formula & symmetry & system & method & remark & result \\
\hline
hexagonal Nb$_3$CN$_2$ & P$\bar{6}$2m & - & PBEsol & - & theoretical band gap 0.0 eV \\
tetragonal HfZr$_2$VN$_4$ & I4/mmm & constrained to the HfZr$_2$NbN$_4$ lattice & HSE06 & - & theoretical band gap 0.0 eV \\
monoclinic Cd$_2$Ge$_2$AsP$_3$ & C2 & under uniaxial strain of -1% in the [100] direction & PET-OMat-S (machine-learned potential) & - & lowest optical phonon at the zone centre (negative if imaginary) 56.20 cm⁻¹ \\
orthorhombic ScMoN$_3$ & Ama2 & (100) plane strained biaxially by +4.5%, remaining dimensions unchanged & PBEsol & - & lowest optical phonon at the zone centre (negative if imaginary) -135.7 cm⁻¹ \\
KAgH3 & I4/mmm & - & BEEF-vdW & - & lowest optical phonon at the zone centre (negative if imaginary) 62.53 cm⁻¹ \\
triclinic SrPtSe$_6$ & P$\bar{1}$ & - & PBEsol & doubtful & mean electronic relative permittivity 13.96; long-wavelength refractive index (mean over directions) 3.737 \\
ZrHfNiSi3 & Amm2 & - & HSE06 & without LO-TO splitting & top optical phonon 378 cm⁻¹ \\
LuAuSSe & R-3m & - & r2SCAN & - & energy of formation -1.2 eV per atom \\